Relaxed structures from a DFT study of C on Sb's site at the Sb core of the 30° Shockley partial in AlSb (F-43m)

They can include metastable forms and reference structures, such as a clean host or a free molecule. Learned potentials proposed many of the starting structures, and made any amorphous part.

The defect in the dipole's cell (Al288CSb287, charge -1), relaxed in r2SCAN:
576
Lattice="23.3494 -21.4254 1.0394 22.1577 21.4254 -0.9375 0 0 17.4789" pbc="T T T"
Sb 13.615 10.252 -0.4
Al 31.261 11.251 -0.373
Al 16.158 11.134 -0.262
Sb 18.729 6.682 -0.212
Sb 26.313 6.685 -0.18
Al 21.26 7.568 -0.177
Al 28.825 7.582 -0.242
Sb 21.239 10.241 -0.192
Sb 28.791 10.256 -0.245
Al 23.767 11.135 -0.189
Sb 16.189 13.816 -0.233
Al 18.732 14.699 -0.155
Al 26.292 14.708 -0.209
Sb 26.476 17.367 -0.178
Al 18.79 4.008 -0.14
Al 26.383 4.01 -0.12
Sb 23.773 13.805 -0.149
Sb 18.81 17.375 -0.062
Al 16.541 0.445 0.038
Al 23.993 0.438 0.038
Al 21.355 18.276 -0.038
Sb 14.082 -0.498 0.117
Al 6.945 -3.405 0.243
Al 14.016 -3.18 0.249
Al 29.267 -3.114 0.253
Sb 31.913 -7.56 0.422
Sb 11.56 -4.241 0.41
Sb 34.469 -3.904 0.417
Al 11.65 -6.859 0.505
Al 34.447 -6.61 0.524
Sb 9.071 -7.501 0.55
Sb 6.734 -0.64 0.845
Al 37.035 -3.06 0.911
Al 4.32 0.402 1.019
Sb 44.907 -0.467 1.163
Al 42.409 0.445 1.233
Sb 4.642 3.08 1.315
Sb 37.196 -0.398 1.37
Al 7.184 4.009 1.402
Sb 7.24 6.689 1.5
Al 37.579 4.086 1.615
Sb 37.616 6.748 1.654
Al 9.791 7.545 1.703
Sb 12.437 3.068 1.829
Sb 35.069 3.273 1.807
Al 32.57 7.674 1.789
Sb 32.536 10.345 1.796
Al 12.346 11.174 1.762
Sb 14.912 6.681 1.868
Sb 30.09 6.697 1.934
Sb 17.437 10.25 1.935
Sb 10.434 -0.714 1.982
Al 14.962 4.001 1.954
Al 30.157 4.019 2.001
Sb 22.525 6.673 2.017
Al 17.448 7.57 1.959
Al 25.047 7.564 2.007
Sb 25.016 10.235 1.995
Al 19.974 11.135 1.991
Al 27.532 11.135 1.951
Sb 19.995 13.813 2.03
Sb 27.533 13.8 1.972
Al 22.529 14.704 2.042
Al 25.204 18.267 2.046
Sb 32.743 -0.445 2.121
Sb 20.068 3.111 2.067
Sb 27.651 3.116 2.068
Al 22.591 3.999 2.081
Sb 22.645 17.379 2.111
Sb 25.297 -0.456 2.218
Al 12.796 0.435 2.24
Al 20.218 0.441 2.24
Al 27.809 0.442 2.18
Sb 17.707 -0.454 2.284
Sb 20.407 -18.298 2.394
Al 22.932 -17.399 2.356
Sb 22.995 -14.721 2.442
Al 25.527 -13.839 2.45
Al 22.984 -6.69 2.448
Sb 22.916 -4.015 2.373
Al 17.814 -3.129 2.383
Al 25.441 -3.128 2.38
Al 17.971 -13.803 2.506
Sb 25.549 -11.157 2.482
Sb 17.972 -11.132 2.533
Al 28.079 -10.264 2.531
Al 20.49 -10.249 2.484
Sb 20.463 -7.574 2.464
Sb 28.072 -7.584 2.501
Al 15.398 -6.7 2.542
Sb 15.296 -4.028 2.455
Sb 30.564 -4.007 2.481
Al 33.094 -3.071 2.533
Al 30.605 -6.686 2.582
Al 10.388 -3.328 2.615
Al 35.056 0.733 2.62
Sb 33.168 -11.181 2.691
Al 12.921 -10.276 2.671
Sb 12.904 -7.618 2.707
Sb 35.72 -7.552 2.742
Sb 7.857 -4.081 2.737
Al 7.894 -6.734 2.827
Al 8.143 0.384 2.936
Al 38.272 -6.697 2.981
Sb 38.336 -4.017 3.072
Al 40.905 -3.143 3.171
Sb 3.11 -0.476 3.22
Al 0.615 0.442 3.289
Sb 41.156 -0.472 3.399
Al 38.659 0.405 3.506
Sb 8.497 3.03 3.548
Sb 38.803 3.108 3.751
Al 11.063 3.893 3.941
Sb 11.072 6.604 3.917
Al 36.36 7.619 3.859
Al 33.86 4.207 3.997
Sb 33.812 6.85 3.983
Al 13.606 7.549 4.029
Sb 13.615 10.248 3.972
Al 31.302 11.16 4.035
Al 28.829 7.578 4.128
Sb 28.794 10.248 4.125
Al 16.156 11.139 4.109
Sb 16.184 13.825 4.14
Sb 16.25 3.11 4.18
Sb 31.422 3.119 4.174
Al 18.785 3.999 4.235
Al 26.381 4.002 4.248
Sb 18.723 6.675 4.16
Sb 26.316 6.675 4.189
Al 21.254 7.562 4.195
Sb 21.234 10.237 4.179
Al 23.761 11.128 4.184
Sb 23.777 13.803 4.22
Al 18.73 14.702 4.217
Al 26.305 14.689 4.179
Al 31.518 0.421 4.329
Sb 23.869 3.108 4.274
Sb 18.816 17.379 4.309
Sb 26.364 17.366 4.255
Al 21.368 18.275 4.316
Sb 21.522 -0.456 4.413
Sb 29.017 -0.455 4.411
Al 16.39 0.444 4.442
Al 24.028 0.437 4.394
Sb 24.181 -18.302 4.532
Al 26.725 -17.416 4.536
Al 21.629 -3.129 4.543
Al 19.15 -17.399 4.596
Sb 26.789 -14.732 4.635
Al 21.733 -13.825 4.634
Sb 24.254 -7.584 4.643
Al 19.194 -6.69 4.649
Sb 19.111 -4.017 4.568
Sb 26.722 -4.022 4.589
Al 29.251 -3.119 4.63
Sb 13.862 -0.473 4.555
Sb 19.212 -14.718 4.674
Al 29.323 -13.829 4.713
Sb 21.747 -11.146 4.667
Sb 29.361 -11.144 4.731
Al 24.274 -10.262 4.663
Al 16.708 -10.248 4.726
Sb 16.682 -7.578 4.713
Al 26.784 -6.698 4.671
Al 14.073 -3.145 4.668
Sb 14.202 -11.153 4.823
Sb 31.919 -7.555 4.792
Sb 34.491 -3.901 4.783
Al 31.902 -10.252 4.85
Al 11.619 -6.7 4.884
Al 34.455 -6.608 4.892
Sb 11.574 -4.009 4.898
Sb 9.119 -7.602 5.014
Al 6.727 -3.172 5.054
Sb 6.988 -0.49 5.222
Al 35.114 0.74 5.238
Al 37.079 -3.092 5.262
Al 4.463 0.435 5.366
Sb 44.842 -0.466 5.555
Al 42.342 0.445 5.636
Sb 37.428 -0.461 5.718
Sb 4.647 3.11 5.677
Al 7.205 3.978 5.731
Sb 7.254 6.668 5.85
Al 37.604 4.091 5.956
Sb 37.621 6.753 6.027
Sb 35.106 3.263 6.131
Al 9.796 7.543 6.064
Al 12.348 11.176 6.131
Sb 12.393 3.041 6.218
Sb 14.897 6.662 6.243
Al 32.573 7.648 6.209
Sb 32.555 10.303 6.219
Al 14.937 3.976 6.332
Al 30.144 4.017 6.342
Sb 30.083 6.692 6.309
Al 17.437 7.558 6.33
Sb 17.43 10.239 6.303
Al 27.533 11.116 6.325
Sb 20.077 3.114 6.437
Sb 27.64 3.111 6.44
Sb 22.527 6.672 6.386
Al 25.048 7.559 6.374
Sb 25.014 10.23 6.366
Al 19.967 11.126 6.362
Sb 19.994 13.803 6.397
Sb 27.52 13.783 6.365
Al 22.527 14.695 6.415
Sb 32.959 -0.382 6.473
Al 22.598 3.999 6.451
Sb 22.599 17.372 6.498
Al 25.126 18.28 6.467
Sb 17.748 -0.458 6.591
Sb 25.262 -0.462 6.61
Al 20.248 0.444 6.575
Al 27.763 0.438 6.581
Al 22.92 -17.398 6.726
Sb 22.9 -4.018 6.749
Sb 20.393 -18.299 6.767
Sb 22.991 -14.719 6.811
Al 25.521 -13.829 6.819
Sb 20.456 -7.572 6.841
Al 22.979 -6.692 6.822
Sb 15.36 -4.037 6.839
Sb 30.589 -3.984 6.844
Al 17.859 -3.131 6.757
Al 25.426 -3.132 6.752
Al 12.655 0.419 6.805
Al 17.973 -13.797 6.873
Sb 17.968 -11.126 6.908
Sb 25.55 -11.148 6.85
Al 28.083 -10.256 6.905
Al 20.487 -10.246 6.857
Sb 28.081 -7.573 6.871
Al 15.416 -6.71 6.906
Al 30.618 -6.67 6.949
Al 33.124 -3.034 6.889
Al 12.929 -10.29 7.014
Sb 12.919 -7.633 7.01
Sb 33.171 -11.182 7.058
Sb 35.72 -7.549 7.114
Al 7.869 -6.75 7.229
Al 10.362 -3.294 7.202
Sb 7.845 -4.091 7.306
Al 38.27 -6.69 7.362
Sb 38.335 -4.007 7.467
Sb 3.145 -0.46 7.529
Al 40.91 -3.135 7.553
Al 0.646 0.449 7.615
Al 8.004 0.462 7.557
Sb 10.37 -0.678 7.82
Sb 41.073 -0.455 7.821
Al 38.564 0.476 7.964
Sb 8.461 3.096 7.952
Sb 38.789 3.152 8.134
Al 36.355 7.629 8.233
Al 11.05 3.916 8.328
Sb 11.065 6.619 8.29
Sb 13.615 10.251 8.341
Al 33.86 4.086 8.354
Sb 33.838 6.762 8.369
Al 13.603 7.554 8.4
Al 31.288 11.163 8.42
Sb 16.268 3.11 8.547
Sb 31.388 3.147 8.536
Sb 18.728 6.683 8.529
Al 28.822 7.566 8.504
Sb 28.788 10.236 8.504
Al 16.16 11.134 8.479
Sb 16.194 13.818 8.507
Al 31.604 0.482 8.617
Sb 23.866 3.106 8.649
Al 18.792 4.01 8.602
Al 26.381 4.001 8.622
Sb 26.308 6.673 8.563
Al 21.259 7.565 8.565
Sb 21.233 10.239 8.551
Al 23.76 11.126 8.557
Sb 23.766 13.799 8.597
Al 18.739 14.701 8.587
Al 26.29 14.683 8.572
Sb 26.322 17.356 8.649
Sb 29.095 -0.444 8.746
Sb 18.835 17.377 8.685
Al 21.389 18.276 8.723
Sb 21.479 -0.455 8.799
Al 23.991 0.434 8.779
Al 16.56 0.452 8.787
Sb 24.183 -18.297 8.895
Al 26.721 -17.401 8.905
Al 21.622 -3.127 8.927
Sb 14.108 -0.495 8.876
Al 19.153 -17.395 8.973
Sb 19.213 -14.715 9.044
Sb 26.79 -14.722 9
Al 21.734 -13.825 9.005
Sb 21.752 -11.146 9.035
Al 24.278 -10.261 9.034
Sb 24.261 -7.582 9.011
Al 19.182 -6.687 9.027
Al 26.789 -6.69 9.039
Sb 19.102 -4.013 8.968
Sb 26.732 -4.013 8.953
Al 14.118 -3.179 9.046
Al 29.264 -3.113 8.991
Al 29.335 -13.853 9.074
Sb 29.364 -11.162 9.097
Al 16.697 -10.247 9.105
Sb 16.667 -7.575 9.1
Sb 14.179 -11.127 9.208
Al 31.901 -10.259 9.218
Sb 31.914 -7.561 9.161
Al 11.679 -6.872 9.245
Sb 34.473 -3.904 9.154
Al 34.448 -6.611 9.263
Sb 11.692 -4.246 9.262
Sb 9.125 -7.611 9.398
Al 6.667 -3.168 9.59
Al 37.041 -3.061 9.646
Sb 6.714 -0.473 9.691
Al 4.266 0.467 9.791
Sb 44.922 -0.465 9.911
Al 42.419 0.443 9.974
Sb 37.198 -0.399 10.106
Sb 4.614 3.128 10.058
Al 7.184 3.981 10.143
Sb 7.243 6.668 10.24
Al 37.581 4.085 10.355
Sb 37.618 6.747 10.396
Al 9.79 7.538 10.444
Sb 35.07 3.271 10.548
Al 12.345 11.17 10.502
Sb 12.429 3.062 10.571
Sb 14.909 6.678 10.609
Al 32.572 7.676 10.563
Sb 32.538 10.346 10.613
Sb 10.433 -0.712 10.75
Al 14.955 3.998 10.694
Al 30.157 4.021 10.746
Sb 30.091 6.699 10.684
Al 17.446 7.569 10.701
Al 25.048 7.566 10.748
Sb 17.436 10.248 10.677
Sb 25.018 10.237 10.739
Al 19.973 11.134 10.736
Al 27.535 11.137 10.697
Sb 27.536 13.802 10.744
Sb 20.068 3.112 10.81
Sb 27.652 3.117 10.812
Al 22.592 4.001 10.822
Sb 22.526 6.674 10.759
Sb 19.996 13.812 10.775
Al 22.53 14.704 10.798
Sb 32.742 -0.446 10.859
Al 27.809 0.443 10.921
Sb 22.644 17.378 10.907
Al 25.202 18.269 10.912
Sb 17.716 -0.454 11.034
Sb 25.298 -0.455 10.959
Al 12.802 0.431 10.992
Al 20.225 0.442 10.984
Sb 20.409 -18.3 11.134
Al 22.932 -17.399 11.099
Sb 22.918 -4.016 11.115
Al 25.441 -3.127 11.12
Sb 22.996 -14.721 11.18
Al 17.972 -13.803 11.245
Al 25.527 -13.837 11.195
Sb 25.549 -11.156 11.223
Al 20.491 -10.249 11.223
Sb 20.464 -7.575 11.206
Sb 28.072 -7.584 11.238
Al 22.985 -6.691 11.189
Sb 30.565 -4.007 11.217
Al 17.828 -3.128 11.158
Sb 17.973 -11.132 11.273
Al 28.08 -10.265 11.268
Al 15.398 -6.699 11.297
Al 30.605 -6.686 11.32
Sb 15.314 -4.026 11.276
Al 33.095 -3.071 11.269
Sb 33.167 -11.186 11.431
Al 12.919 -10.266 11.426
Al 10.378 -3.332 11.398
Al 35.057 0.73 11.355
Sb 12.9 -7.607 11.472
Sb 35.72 -7.555 11.481
Al 7.894 -6.719 11.615
Al 38.272 -6.699 11.72
Sb 7.86 -4.068 11.803
Sb 38.338 -4.019 11.808
Al 8.163 0.374 11.804
Al 40.906 -3.144 11.908
Sb 3.114 -0.472 11.995
Al 0.617 0.444 12.049
Sb 41.157 -0.473 12.137
Al 38.66 0.403 12.242
Sb 8.489 3.027 12.317
Sb 38.806 3.105 12.489
Al 36.363 7.621 12.601
Al 11.059 3.88 12.695
Al 33.865 4.197 12.743
Sb 11.069 6.593 12.659
Sb 33.821 6.838 12.739
Sb 13.611 10.242 12.712
Al 13.601 7.542 12.771
Al 31.28 11.264 12.826
Sb 16.243 3.104 12.921
Sb 31.424 3.117 12.916
Sb 18.723 6.674 12.901
Sb 26.324 6.69 12.931
Al 21.256 7.565 12.937
Al 28.835 7.599 12.874
Sb 21.241 10.24 12.922
Sb 28.802 10.274 12.875
Al 16.151 11.134 12.85
Al 23.769 11.137 12.93
Sb 16.178 13.82 12.88
Sb 23.874 3.116 13.015
Al 18.78 3.998 12.976
Al 26.386 4.013 12.99
Sb 23.786 13.809 12.968
Al 18.722 14.698 12.959
Al 26.309 14.714 12.959
Al 24.034 0.443 13.136
Al 31.519 0.419 13.068
Sb 18.792 17.375 13.057
Sb 26.498 17.378 13.076
Al 21.337 18.273 13.078
Sb 21.53 -0.453 13.156
Sb 29.018 -0.456 13.151
Al 16.384 0.438 13.186
Sb 24.178 -18.3 13.278
Al 19.152 -17.4 13.336
Al 26.721 -17.412 13.302
Sb 19.131 -4.019 13.326
Sb 26.726 -4.023 13.327
Al 21.644 -3.126 13.291
Sb 13.856 -0.483 13.302
Sb 19.215 -14.719 13.412
Sb 26.788 -14.73 13.385
Al 21.735 -13.827 13.374
Al 29.324 -13.832 13.448
Sb 21.75 -11.148 13.406
Al 24.276 -10.263 13.405
Sb 24.257 -7.585 13.383
Al 19.197 -6.692 13.393
Al 26.785 -6.699 13.41
Al 29.253 -3.12 13.368
Sb 29.36 -11.146 13.467
Al 16.713 -10.25 13.469
Sb 16.686 -7.581 13.461
Sb 31.918 -7.556 13.529
Sb 34.488 -3.903 13.519
Al 13.979 -3.156 13.458
Sb 14.207 -11.151 13.569
Al 31.901 -10.253 13.588
Al 11.579 -6.65 13.626
Al 34.454 -6.61 13.629
Sb 11.438 -3.964 13.755
Sb 9.065 -7.474 13.867
Al 37.076 -3.094 13.997
Al 35.116 0.73 13.972
Sb 7.037 -0.61 14.077
Al 4.513 0.379 14.141
Sb 44.828 -0.468 14.301
Al 6.982 -3.374 14.386
Al 42.332 0.447 14.377
Sb 4.665 3.074 14.419
Sb 37.431 -0.466 14.454
Al 7.202 3.993 14.486
Sb 7.25 6.679 14.591
Al 37.607 4.088 14.694
Sb 37.627 6.749 14.764
Al 9.796 7.544 14.803
Sb 35.113 3.249 14.872
Al 32.571 7.662 14.947
Al 12.345 11.175 14.87
Sb 12.369 2.991 14.967
Sb 14.886 6.642 14.983
Sb 30.086 6.698 15.048
Sb 17.424 10.229 15.042
Sb 32.554 10.321 14.956
Al 14.915 3.949 15.073
Al 30.146 4.021 15.081
Sb 22.547 6.695 15.125
Al 17.428 7.547 15.069
Al 25.071 7.603 15.113
Sb 25.063 10.287 15.105
Al 19.962 11.12 15.101
Al 27.588 11.224 15.065
Sb 19.985 13.796 15.137
Sb 27.644 13.915 15.107
Sb 32.961 -0.385 15.211
Sb 20.084 3.122 15.175
Sb 27.643 3.115 15.179
Al 22.607 4.017 15.189
Al 22.516 14.69 15.155
Sb 22.586 17.364 15.24
Al 25.123 18.243 15.207
Sb 17.751 -0.455 15.331
Al 27.767 0.441 15.322
Al 20.251 0.45 15.315
Sb 25.267 -0.46 15.35
Sb 20.392 -18.298 15.509
Al 22.92 -17.398 15.472
Sb 22.914 -4.018 15.491
Al 17.847 -3.128 15.495
Al 25.436 -3.131 15.493
Al 12.581 0.343 15.537
Sb 22.991 -14.719 15.552
Al 17.978 -13.8 15.612
Al 25.522 -13.832 15.569
Sb 25.55 -11.151 15.594
Sb 17.975 -11.13 15.647
Al 28.083 -10.256 15.642
Al 20.492 -10.249 15.597
Sb 20.462 -7.575 15.582
Sb 28.082 -7.574 15.609
Al 15.401 -6.712 15.644
Al 22.983 -6.692 15.562
Sb 15.344 -4.039 15.577
Sb 30.59 -3.986 15.583
Al 33.125 -3.036 15.628
Al 12.927 -10.269 15.749
Sb 12.899 -7.614 15.742
Al 30.618 -6.671 15.688
Sb 33.169 -11.182 15.796
Sb 35.715 -7.551 15.853
Al 7.867 -6.133 15.995
C 7.88 -4.102 16.038
Al 9.791 -3.47 16.002
Al 38.264 -6.692 16.101
Sb 38.318 -4.01 16.207
Al 40.884 -3.133 16.292
Sb 3.124 -0.489 16.267
Al 8.015 0.525 16.321
Al 0.64 0.449 16.354
Sb 10.28 -0.805 16.538
Sb 41.063 -0.455 16.56
Al 38.557 0.477 16.704
Sb 8.474 3.14 16.703
Sb 38.788 3.152 16.874
Sb 11.07 6.628 17.029
Al 36.358 7.629 16.966
Al 11.06 3.928 17.069
Al 33.863 4.078 17.086
Sb 33.844 6.752 17.092
Al 13.606 7.557 17.138
Sb 16.265 3.105 17.283
Sb 31.389 3.144 17.273
Al 31.607 0.48 17.356
Sb 23.869 3.112 17.387
Sb 21.481 -0.452 17.536
Sb 29.097 -0.446 17.485
Sb 24.189 -18.3 17.636
Al 26.74 -17.431 17.649
Al 19.151 -17.394 17.714
Sb 26.795 -14.744 17.743
Al 21.734 -13.825 17.747
Sb 19.109 -4.013 17.693
Sb 26.737 -4.014 17.695
Al 21.627 -3.125 17.66
Sb 19.213 -14.714 17.786
Al 29.329 -13.845 17.813
Sb 29.361 -11.156 17.836
Sb 21.754 -11.147 17.776
Al 16.701 -10.25 17.84
Al 24.279 -10.259 17.775
Sb 16.668 -7.578 17.829
Sb 24.263 -7.581 17.751
Al 19.183 -6.688 17.762
Al 26.792 -6.691 17.778
Sb 14.183 -11.128 17.934
Al 31.9 -10.258 17.957
